DFT results

We ran DFT-r2SCAN on a nitrogen–carbon defect pair (N(O)–C(O)) in alpha-quartz silicon(IV) oxide (space group #154) (charge 0, C1 symmetry, local vibrational mode: the highest of 2, in a phonon gap) (remark: its lab check passed, but had no case like this) and found that its isotope shift of the harmonic wavenumber (¹⁵N in place of ¹⁴N at the defect's N) is -2.8 cm-1, its isotope shift of the harmonic wavenumber (¹³C in place of ¹²C at the defect's C) is -2.4 cm-1 and its isotope shift of the harmonic wavenumber (¹⁸O in place of ¹⁶O at a nearby O) is -12.8 cm-1. We ran DFT-r2SCAN on C on Si's site next to interstitial N in diamond cubic Si (space group Fd-3m) (charge +1, Cs symmetry, local vibrational mode: the highest of 5, mainly a stretch of Si-N) and found that its isotope shift of the harmonic wavenumber (¹⁵N in place of ¹⁴N at the defect's N) is -20.3 cm-1 and its isotope shift of the harmonic wavenumber (³⁰Si in place of ²⁸Si at a Si 1.69 Å from the defect's N) is -8.8 cm-1. We ran DFT-r2SCAN on a carbon–carbon defect pair (C(O)–C(O)) in monoclinic hafnium(IV) oxide (charge -2, at a 4-fold site of O and a 3-fold site of O, C1 symmetry, local vibrational mode: the highest of 2, mainly a stretch of C-C) (remark: its lab check passed, but had no case like this) and found that its isotope shift of the harmonic wavenumber (¹³C in place of ¹²C at both of the defect's C) is -37.3 cm-1.